## SiH(a) → H(a) + Si(a) on the Mo(110) surface predosed with oxygen to a coverage of 10.7 atoms/nm², periodic surface cell of 1.12 square nanometres
harmonic transition-state theory on RPBE//rev-vdW-DF2 results
remark: the layer rearranges into a lower form than its reference; the layer has a lower arrangement that the search missed; the barrier may be far too high, as the path may not begin at the reactant's lowest pose; the layer rearranges into a higher form than its reference, and a lower one may exist; the saddle is mainly another motion than the bond's breaking
log10 of the site-normalized backward rate constant in s⁻¹ at unit coverages, 300 °C: 10.0

## loss of one H atom from adsorbed CH3C(C)C(CH)CH2 to the Ru(10-15) surface, leaving CH3C(C)C(C)CH2* and H*
harmonic transition-state theory on rev-vdW-DF2 results
remark: this method missed its lab check on barriers
log10 of the site-normalized backward rate constant in s⁻¹ at unit coverages, 300 °C: 5.6

## the reaction Mo(CH3C(CH2)(CH3)N)* → Mo* + CH3C(CH2)(CH3)N* on Si-terminated tetragonal MoSi2(112)
harmonic transition-state theory on RPBE//rev-vdW-DF2 results
remark: the surface itself rearranges; no saddle, and the path may rise further
log10 of the site-normalized backward rate constant in s⁻¹ at unit coverages, 300 °C: 4.3

## Ti(CH3)Cl3* dissociation to TiCl3* and CH3* on the silicon-terminated (021) surface of C49-phase TiSi2 (a < c < b setting)
harmonic transition-state theory on r²SCAN+rVV10//rev-vdW-DF2 results
remark: the same calculation in rev-vdW-DF2 missed its lab check on barriers; the surface itself rearranges; DFT didn't follow the whole path
log10 of the site-normalized backward rate constant in s⁻¹ at unit coverages, 300 °C: -8.3